Cu at the Σ11 (113)[1-10] symmetric tilt grain boundary in fcc Ir, one solute atom per 0.86 nm²
functional: r2SCAN meta-GGA
remark: not checked against measurements
E(solute at its most stable site on either fracture surface) − E(solute on a substitutional site in bulk Ir): -0.90 eV